First-principles data

SnWS₄ [R3m, no. 160] by rVV10 -> V/N 21 A^3/atom